Simulation summary

Task: estimate the transition-state theory on ωB97M-V//r2SCAN+rVV10 result for tetrakis(dimethylamido)hafnium adsorbed on a full inhibitor layer of trimethoxy(phenyl)silane (bound by SiPh(OMe)3 + H* → SiC8H11O2* + CH4O; 2.1 per nm²), less one molecule per cell, on amorphous SiO2 with 4.1 OH per nm² (1.45 nm² cell) (remark: not checked against measurements; one patch of a glass that a learned potential made; the reference layer relaxed to a lower form; the slab has a lower form; with estimated vibrations).
Answer: Arrhenius activation energy of molecular desorption (250 °C) 1.00 eV, log10 of the rate constant of molecular desorption in s⁻¹ (150 °C) 7.1, log10 of the rate constant of molecular desorption in s⁻¹ (250 °C) 9.4 and log10 of the rate constant of molecular desorption in s⁻¹ (350 °C) 11.0